Computed values

non-polar orthorhombic (Pbcn) HfO2 with Sn on 6.25% of the cation sites, clamped to the polar phase's (001) plane at 0% biaxial strain, in its own lowest orientation, one quasi-random Hf30Sn2O64 cell by r²SCAN+rVV10 -> effective coordination number of tin 5.9, mean bond length of tin atoms 2.077 Å, effective coordination number of hafnium 5.9, mean bond length of hafnium atoms 2.092 Å, effective coordination number of oxygen 2.9, mean bond length of oxygen atoms 2.091 Å